Computed values

According to PBE0-D3(BJ) on r2SCAN+rVV10 geometries, one HF molecule in low-k organosilicate glass (SiCOH) with a 1:1 CH3:Si ratio (Si22C22O33H66 supercell) (at one cell's lowest site, centred 2.32 Å from the nearest atom of the undisturbed glass, closest contacts H to O 1.62 Å and F to H 2.41 Å) (remark: not checked against measurements; the glass is a bond-switching model) has a solution energy E_sol (gas-phase reference, negative = bound) of -0.48 eV. At the PBEsol on r2SCAN geometries level, gold replacing ruthenium (Au_Ru) in AlRu (Pm-3m) (remark: not checked against measurements) shows a heat of solution of gold (references: bulk Au and bulk Ru) of -0.30 eV. At the r2SCAN on r2SCAN+rVV10 geometries level, one Ar atom in fluorosilicate glass (SiOF) with 7% F (modelled as Si36F8O68) (at one cell's lowest site, centred 3.44 Å from the nearest atom of the undisturbed glass, closest contact Ar to O 3.45 Å) (remark: not checked against measurements; the glass is a bond-switching model) shows a solution energy E_sol (gas-phase reference, negative = bound) of -0.08 eV. At the r2SCAN+rVV10 on rescaled r2SCAN geometries level, carbon at an interstitial site (C_i) in AlRh (Pm-3m) (lowest-energy site, C coordinated by 2 Al and 4 Rh, C referenced to diamond) (remark: not checked against measurements) shows a solution energy E_sol excluding zero-point energy of 4.55 eV. According to PBEsol on r2SCAN geometries, an extra In atom in amorphous SiO2 (charge +3, Fermi level at mid-gap, mean over cells' lowest sites) (remark: not checked against measurements; a learned potential made the glass) has a solution energy with respect to elemental bulk In of 6.61 eV and a solution energy relative to a free In atom of 3.88 eV. According to PBEsol on r2SCAN geometries, an excess Cu atom in non-crystalline MgSiO3 (q = 0, ensemble mean over amorphous models, lowest-energy site in each) (remark: not checked against measurements; a learned potential made the glass; the glass settled further in some cells) has a solution energy with respect to elemental bulk Cu of 2.77 eV and a solution energy relative to a free Cu atom of -1.30 eV. At the r²SCAN level, vacancy-trapped hydrogen in Au (Fm-3m) (hydrogen uptake from gaseous H2 at a site bordered by 3 Au, counting the cost of creating the vacancy) (remark: not checked against measurements) shows a solution energy E_sol excluding zero-point energy of 1.01 eV and a heat of solution with zero-point correction of 1.03 eV. At the RPBE on r2SCAN geometries level, iridium replacing aluminum (Ir_Al) in Al2Cu (I4/mcm) (remark: not checked against measurements) shows a heat of solution of iridium (references: bulk Ir and bulk Al) of -0.20 eV. At the r2SCAN+rVV10 on r2SCAN geometries level, an excess Al atom in non-crystalline ZnSnO3 (charge state +3, EF at midgap, averaged over the lowest-energy site of each cell) (remark: not checked against measurements; a learned potential made the glass) shows a solution energy with respect to elemental bulk Al of -6.62 eV and a solution energy relative to a free Al atom of -10.36 eV. According to PBE0-D3(BJ) on r2SCAN+rVV10 geometries, one He atom in a-ZrSiO4 (lowest-energy site in one cell, centered 2.71 Å from the nearest atom of the pristine glass, shortest contact He–O 2.72 Å) (remark: not checked against measurements; a learned potential made the glass) has a solution energy E_sol (gas-phase reference, negative = bound) of 0.03 eV. According to r2SCAN on r2SCAN+rVV10 geometries, one HCl molecule in non-crystalline SiO2 with 1 mol of OH per 6 mol of Si (simulation cell Si36O75H6) (lowest-energy site in one cell, centered 3.33 Å from the nearest atom of the pristine glass, shortest contact H–O 2.00 Å) (remark: not checked against measurements; the glass is a bond-switching model) has a solution energy E_sol (gas-phase reference, negative = bound) of -0.31 eV. According to r2SCAN on r2SCAN+rVV10 geometries, one He atom in amorphous silicon oxycarbide with 9% C and no H (modelled as Si42C10O64) (at one cell's lowest site, centred 2.97 Å from the nearest atom of the undisturbed glass, closest contacts He to O 2.98 Å and He to O 2.98 Å) (remark: not checked against measurements; the glass is a bond-switching model) has a solution energy E_sol (gas-phase reference, negative = bound) of 0.00 eV.